Crystal  Symmetry  System  Functional  Remark  Result
Sr$_2$RuAlO$_6$  Fm$\bar{3}$m  -  LDA  not the ground state  DOS near E$_F$ (about ±0.2 eV) 0.461 states/eV per atom; spin polarization ratio near the Fermi energy -0.31 %; max. atomic spin moment m$_s$ 0.891 Bohr magnetons
NbW2Ge2Si4  Fmm2  -  r2SCAN+D3(BJ)  -  DOS near E$_F$ (about ±0.2 eV) 0.270 states/eV per atom
PbCd$_4$Se$_5$  Imm2  -  PBEsol+D3(BJ)  -  CBM effective mass 0.64 m₀
ReCl$_6$ (rhenium hexachloride)  P$\bar{3}$1m  (0001) biaxial strain, ε = -1%  LDA  -  DOS near E$_F$ (about ±0.2 eV) 0.751 states/eV per atom; max. atomic spin moment m$_s$ 0.001 Bohr magnetons